DFT results

We ran rSCAN on HfZrSe3 (R-3, No. 148) and found that its calculated band gap is 0.00 eV.
When a Ru3Pt5(110) slab (P4/mmm, No. 123) (7.7 Å film) is calculated with r²SCAN, the calculated band gap is 0.00 eV.
We ran r²SCAN on a V8Mo(101) slab (I4/mmm, No. 139) (8.5 Å film) and found that its calculated band gap is 0.00 eV.
We ran HSE on a Sr3Zn2Sn4(010) slab (C2/m, No. 12) (9.3 Å film) and found that its calculated band gap is 0.00 eV.